Computed values

Crystal, Symmetry, Method, Net moment [μB per atom]
FeK2F4, #139, r2SCAN, 0.00